Q: What does PBE0-D3(BJ)//ωB97X-D3(BJ) give for the gas-phase dissociative ionization e⁻ + ReO(OMe) → ReO + OCH3⁺ (rearranged) + 2 e⁻ (remark: not checked against measurements; a ground state's spin is unsure; lacks the spin-orbit correction)?
A: The E_th (thermochemical, 0 K) is 11.95 eV.

Q: What does r2SCAN-D4//ωB97X-D3(BJ) give for electron-impact cracking of ReOBr gas to ReO⁺ + Br + 2e⁻ (remark: not checked against measurements; a ground state's spin is unsure)?
A: The E_th (thermochemical, 0 K) is 12.69 eV.

Q: What does CCSD(T)//ωB97X-D3(BJ) give for dissociative electron attachment to gas-phase SiF2(NH2) forming NH2⁻ and SiF2 (remark: not checked against measurements)?
A: The E_th (thermochemical, 0 K) is 1.80 eV.

Task: estimate the r2SCAN-D4//ωB97X-D3(BJ) result for the gas-phase dissociative electron attachment e⁻ + Se(NH2)(NEtMe) → Se(NEtMe)⁻ + NH2 (remark: not checked against measurements).
Answer: E_th (thermochemical, 0 K) 0.62 eV

Task: estimate the ωB97M-V//ωB97X-D3(BJ) result for electron-impact cracking of Al(CF3)Cl gas to Al(CF3)⁺ + Cl + 2e⁻ (remark: not checked against measurements).
Answer: E_th (thermochemical, 0 K) 11.89 eV

Q: What does PBE0-D3(BJ)//ωB97X-D3(BJ) give for the gas-phase dissociative electron attachment e⁻ + tmeda → (CH3)2NCHCH2N(CH3)2⁻ + H (parent molecule: tetramethylethylenediamine) (remark: not checked against measurements)?
A: The E_th (thermochemical, 0 K) is 3.80 eV.

Q: What does PBE0-D3(BJ)//ωB97X-D3(BJ) give for the gas-phase dissociative ionization e⁻ + GeMeI2 → GeI2⁺ + CH3 + 2 e⁻ (remark: not checked against measurements)?
A: The E_th (thermochemical, 0 K) is 10.32 eV.

Task: estimate the B2GP-PLYP-D3(BJ)//ωB97X-D3(BJ) result for the gas-phase ion-pair formation e⁻ + CuCl(OH) → CuCl⁺ + OH⁻ + e⁻ (remark: not checked against measurements).
Answer: E_th (thermochemical, 0 K) 10.21 eV

Q: What does ωB97M-V//ωB97X-D3(BJ) give for the gas-phase dissociative ionization e⁻ + Ir(OAc)3 → Ir(OAc)2⁺ + OAc + 2 e⁻ (remark: not checked against measurements)?
A: The E_th (thermochemical, 0 K) is 11.43 eV.

Q: What does PBE0-D3(BJ)//ωB97X-D3(BJ) give for the appearance of Br⁺ from gaseous SiHBrI2 under electron impact (co-products: SiHI2 + 2 e⁻) (remark: not checked against measurements)?
A: The E_th (thermochemical, 0 K) is 15.43 eV.

Q: What does B2GP-PLYP-D3(BJ)//ωB97X-D3(BJ) give for the gas-phase dissociative ionization e⁻ + B(SMe)3 → B(SMe)2⁺ + SMe + 2 e⁻ (remark: not checked against measurements)?
A: The E_th (thermochemical, 0 K) is 10.50 eV.

Task: estimate the PBE0-D3(BJ)//ωB97X-D3(BJ) result for neutral loss of SiH3 on electron ionization of gaseous Co(SiH3)(CO) (products: Co(CO)⁺ + SiH3 + 2 e⁻) (remark: not checked against measurements).
Answer: E_th (thermochemical, 0 K) 9.53 eV

Q: What does ωB97M-V//ωB97X-D3(BJ) give for the gas-phase DEA reaction MoCl2Br + e⁻ → MoClBr + Cl⁻ (remark: not checked against measurements)?
A: The E_th (thermochemical, 0 K) is 0.32 eV.

Q: What does r2SCAN-D4//ωB97X-D3(BJ) give for the gas-phase dissociative electron attachment e⁻ + BH3(PMe3) → BH2(PMe3)⁻ + H (remark: not checked against measurements)?
A: The E_th (thermochemical, 0 K) is 3.88 eV.

Q: What does r2SCAN-D4//ωB97X-D3(BJ) give for the gas-phase dissociative ionization e⁻ + SiH2(OSiMe3) → SiH(OSiMe3)⁺ + H + 2 e⁻ (remark: not checked against measurements)?
A: The E_th (thermochemical, 0 K) is 10.36 eV.

Task: estimate the B2GP-PLYP-D3(BJ)//ωB97X-D3(BJ) result for the gas-phase dissociative ionization e⁻ + Mo(PhEt)2 → Mo(PhEt) + PhEt⁺ + 2 e⁻ (PhEt: ethylbenzene) (remark: not checked against measurements).
Answer: E_th (thermochemical, 0 K) 12.65 eV